Calculated properties

Compound; Space group; System; Method; Average distance from each atom to its closest neighbor [Å]; Average nearest-neighbor distance at the 6-coordinate Ga site [Å]
GaNbS₂Se₂; P3m1, No. 156; lattice parameters set to ScNbS₂Se₂ values; PBE+D3(BJ); 2.512; 2.550